In2GeTe (I-42d) / HSE / V/N: 32.8 Å³/atom
tetragonal Ca₄BiTe₂Br (I4/mmm) / r²SCAN / V/N: 32.3 Å³/atom
monoclinic Ta₂MoCN₂ (Pm) / GGA-PBEsol / V/N: 11.2 Å³/atom
tetragonal TaPdZn₂ (P4/mmm) / r²SCAN / V/N: 14.8 Å³/atom
monoclinic Sr₂NbN₃ (C2/c) / HSE / V/N: 17.6 Å³/atom
hexagonal ZrCu₃ (P6₃/mmc) / SevenNet-l3i5 (machine-learned potential) / V/N: 14.8 Å³/atom
orthorhombic CaNiGa₄ (Pmma) / PET-OMat-S (machine-learned potential) / V/N: 17.9 Å³/atom
Hf3Zr3GaSb2 (P-62m) / PET-OMat-S (machine-learned potential) / V/N: 21.7 Å³/atom